First-principles data

DFT (PBEsol) run on Ge [Ia-3], neutral Ge vacancy, 32-atom cell finished: density of electronic states g(E) within roughly 0.4 eV on either side of the Fermi level = 0.247 states/eV per atom